LAK on r²SCAN geometries gives an H atom (of a hydroxyl; nearest O at 1.042 and 1.48 Å; its O has Zn at 2.05 Å (which has 4 O), In at 2.10 Å (5 O), Zn at 2.10 Å (4 O)) at interstitial H (charge +1; as a hydroxyl; nearest metals Zn at 2.5 Å, In at 2.6 Å, Ga at 2.6 Å, Zn at 2.6 Å and Zn at 2.8 Å) in amorphous InGaZnO4 of low density (4.75 g/cm³) (remark: such values missed their lab check, which had only other elements; a learned potential made the glass; includes a lasting rearrangement of the glass) a quadrupole coupling C_Q of ²H of 0.111 MHz and a field-gradient asymmetry η of 0.19.